{"formula": "Ba2LaNbO6(001)", "sg": "C2/m", "case": "terminated by half a plane of La, with O beneath, from the bulk band edges", "xc": "DFT (r2SCAN)", "electron affinity [eV]": -0.38}
{"formula": "HgP2", "sg": "P43212", "case": "Ge on P's site, site 8b at 0.19 0.71 0.43", "xc": "DD-RSH-CAM", "remark": "further charges may be stable", "transition level above valence band (0/-1) [eV]": 0.44, "transition level below conduction band (0/-1) [eV]": 1.33}